First-principles data

| Compound | Space group | System | Theory | Remark | Result |
|---|---|---|---|---|---|
| amorphous SiO$_2$ surface bearing 4.1 OH groups per nm² | - | reaction [C2F3O2]* + Mo(CO)6 → [C2F3O2]Mo(CO)5* + CO at a full inhibitor layer of CF3COOH (bound by CF3COOH + OH* → C2O2F3* + H2O; 3.4 per nm²), 1.45 nm² cell, gas at 10 Pa | transition-state theory on r2SCAN+rVV10 | not checked against measurements; an unconfirmed saddle; one patch of a glass that a learned potential made; the slab has a lower form; with estimated vibrations | Arrhenius activation energy of the reaction from the adsorbed state (250 °C) 1.41 eV; log10 of the prefactor of the reaction from the adsorbed state in s⁻¹ (250 °C) 12.8; log10 of the rate constant of the reaction from the adsorbed state in s⁻¹ (250 °C) -0.8; log10 of the reverse rate constant in s⁻¹ (250 °C) 9.0; log10 of the reaction probability per collision (250 °C) -12.3 |
| Al$_2$Cu | I4/mcm | Ge$_{\mathrm{Cu}}$ | GGA-PBEsol | not checked against measurements | formation energy relative to that of Ge's most stable site (extreme Cu-rich limit, where a native defect costs no energy) 1.26 eV; formation energy relative to that of Ge's most stable site (extreme Al-rich limit, where a native defect costs no energy) 0.00 eV; formation energy relative to that of Ge's most stable site (chemical potentials midway between their two extremes) 0.59 eV |
| TiC | Fm$\bar{3}$m | vacancy-mediated migration of silver, on Ti's site, paired with a vacancy of Ti | PBEsol on r2SCAN geometries | the same calculation in r2SCAN missed its lab check; a lower path may be missing | activation energy of diffusion at a fixed vacancy concentration 3.59 eV |
| Co(0001) (clean surface) | - | reaction [C4H7O]* + Ru(EtCp)2 → EtCp* + [C4H7O]Ru(EtCp)* (Ru(EtCp)2 = bis(ethylcyclopentadienyl)ruthenium) at a full inhibitor layer of butanal (bound by butanal → C4H7O* + ½ H2; 6.1 per nm²), less one molecule per cell,, 1.47 nm² cell, gas at 10 Pa | transition-state theory on optB88-vdW//r2SCAN+rVV10 | not checked against measurements; a structure isn't fully relaxed; from a constrained structure, not a true saddle; the final products' energy is unknown; the reference layer relaxed to a lower form; with estimated vibrations | log10 of the net rate per site in s⁻¹, ignoring competing reactions (150 °C) -64.9; log10 of the net rate per site in s⁻¹, ignoring competing reactions (250 °C) -52.7; log10 of the net rate per site in s⁻¹, ignoring competing reactions (350 °C) -44.4 |